Simulation summary

- Re-doped 2H-MoSe2 (P63/mmc, 12.5% of Mo sites substituted, 2.0×10²¹ cm⁻³), bulk layered compound, periodic impurities in the neutral charge state, lattice vectors from r2SCAN+rVV10 before doping, SOC off: LAK on r2SCAN+rVV10 geometries (remark: not checked against measurements) mean energy of the majority-spin Re d level in the conduction band (above the valence band edge) 1.11 eV, bottom of the majority-spin Re d level in the conduction band (above the valence band edge) 0.630 eV, top of the majority-spin Re d level in the conduction band (above the valence band edge) 1.34 eV, filling of the majority-spin Re d level in the conduction band 44 %, share on Re of the majority-spin Re d level in the conduction band 32 %